Calculated properties

| compound | system | method | remark | Cl projectile depth at deepest penetration (from the topmost host atom, positive downward) [Å] | projectile–N distance of closest approach [Å] | projectile–Si distance of closest approach [Å] |
|---|---|---|---|---|---|---|
| reconstructed adsorbate-free β-Si3N4(0001) | one impact of a neutral 5 eV Cl atom, incident along the normal, on a line that passes 1.78 Å from N 0.8 Å below the top and 0.46 Å from Si 1.9 Å below the top, slab at 0 K | r2SCAN molecular dynamics | one trajectory, not a mean | 0.20 | 2.08 | 1.84 |